We ran r²SCAN on K2NiF4-type Ca2SiO4 in I4/mmm and found that its total magnetic moment per atom is 0.00 μB/atom.

We ran r²SCAN on Hg15Cd16WO16Se16 in P1 (remark: the magnetic order is undecided) and found that its total magnetic moment per atom is 0.03 μB/atom.